Computed values

hexagonal La2O3, Sn_La center, charge -2, spin 1/2, about C1 symmetry, nucleus: La with 7 O at 2.34 to 3.04 Å, 3.67 Å from the atom with the most spin; HSE06 (remark: this charge is never the stable one; the isotropic part lacks core polarization); ¹³⁹La isotropic hyperfine coupling constant 19.6 MHz; lanthanum-139 axial hyperfine parameter b (with A∥ = a + 2b) 4.75 MHz